At the r2SCAN on r2SCAN+rVV10 geometries level, a Cl atom (bonded to Cu of the surface) of reacted SiH2Cl2 (split into ClH2Si (on Cu and O) and Cl (on Cu)) on bare Cu2O(111) (coverage 0.81 per nm²) (remark: another termination may be more stable; the surface is metastable, as it has a lower form; includes a rearrangement of the slab; other products may be lower) shows a ground-state QTAIM charge of Cl of -0.59 e, a Q_Bader of Cl (final state, incl. core-hole charge) of 0.03 e and a ΔN_Bader of the adsorbate (core-hole state minus ground state, overestimates charge transfer) of 0.32.

According to DFT (r2SCAN), cleavage on the (10-10) plane of ZnS (P63mc) (wurtzite structure) (remark: this method missed its lab check; leaves out plastic flow and lattice trapping) has a Griffith fracture toughness K_Ic (min. over crack front orientations) of 0.314 MPa m^0.5 and a Griffith fracture toughness K_Ic (max. over crack front orientations) of 0.318 MPa m^0.5.

According to r2SCAN+rVV10, the band of the O-H stretch of OH bonded to Hf (one mode per cell) at the reacting site before the step O-H* + Si2Cl6 → O-Si(SiCl3)Cl2* + HCl (SiCl3 = trichlorosilyl) on hydroxylated m-HfO₂(1̄11) surface (OH coverage: 2.3 nm⁻² terminal, 2.3 nm⁻² bridging) (1.3 nm² supercell) (remark: such values missed their lab check in r2SCAN+rVV10) has a harmonic frequency ω of 3809 1/cm, an anharmonic vibrational frequency in the Morse approximation of 3623 1/cm and a harmonic frequency of the deuterated isotopologue (D replacing H) of 2772 1/cm.

According to DFT (r2SCAN), a Ga atom (with a share of the trapped electrons; neighbours O at 1.90, 1.91 and 1.95 Å; nearest metal In at 2.69 Å; 1.46 Å from the defect) at an O vacancy holding one H (charge -1; as H on metal; the missing O was bonded to 1 In and 2 Ga; nearest metals Ga at 1.5 Å, In at 1.6 Å, Ga at 2.3 Å, Ga at 3.3 Å and In at 3.4 Å) in a-In-Ga-O (cation ratio In:Ga = 1:2) (remark: not checked against measurements; a learned potential made the glass; metals trap two of the electrons, and in HSE06 such forms are almost never as stable as charge +1; without the cell's charged background, about 0.2 eV higher per unit of positive charge; with the core hole its sign may differ) has a Ga 1s binding energy shift without final-state effects, relative to the Ga average in the defect-free film of -0.07 eV and an initial-state ΔBE(Ga 1s) vs. the same atom without the defect of 0.05 eV.